Computed values

With transition-state theory on rev-vdW-DF2//r²SCAN+rVV10, we obtain for the reaction Ga(CH3)3(g) → Ga(CH3)2* + CH3* (dissociative adsorption; Ga(CH3)2 goes to the Si rest atom and CH3 to the Si adatom) at an adatom and the nearest rest atom (bare Si and bare Si) on clean Si(111)-2×2 with adatoms (lateral cell size 1.54 nm²) (remark: r2SCAN+rVV10 missed its lab check on barriers) a log10 surface reaction rate constant (s⁻¹, from the adsorbed state, 400 °C) of 11.4, a log10 surface reaction rate constant (s⁻¹, from the adsorbed state, 600 °C) of 11.7, a log10 surface reaction rate constant (s⁻¹, from the adsorbed state, 800 °C) of 11.9 and a log10 surface reaction rate constant (s⁻¹, from the adsorbed state, 1000 °C) of 12.1.
Calculations on the reaction O-SiH2(NEt2)* → O-SiH3* + EtN=CHMe (β-hydride elimination; following O-H* + SiH2(NEt2)2 → O-SiH2(NEt2)* + HNEt2; the grafted Si is bonded to one O of the surface) on α-cristobalite SiO$_2$(101) with 4.9 Q3 silanols (single Si-OH) per nm² (lateral cell area of 1.63 nm²) with transition-state theory on HSE06-D3(BJ)//r²SCAN+rVV10 (remark: not checked against measurements; a lower path may exist) yield a lg(k/s⁻¹) at 100 °C of -23.5, a lg(k/s⁻¹) at 200 °C of -15.9, a lg(k/s⁻¹) at 300 °C of -10.9 and a lg(k/s⁻¹) at 400 °C of -7.4.
With transition-state theory on r²SCAN+rVV10, we obtain for the etch step (*Ge)SiF3 + *Ge-F → *Ge + *Ge + SiF4(g) (SiF4 leaving, with a neighbour's F; once the site has reacted with 2 F2) on Si0.5Ge0.5(100)-(2×1), with one F on each dimer atom (at a site where one Si atom starts bonded to F at 1.56, F at 1.59, F at 1.59, Ge at 2.36 Å, 1.22 nm² cell) (remark: this method missed its lab check on barriers; one random arrangement of the alloy) a log10[k(25 °C)/s⁻¹] for crossing the barrier of 2.7, a log10[k(250 °C)/s⁻¹] for crossing the barrier of 7.0 and a log10[k(600 °C)/s⁻¹] for crossing the barrier of 9.3.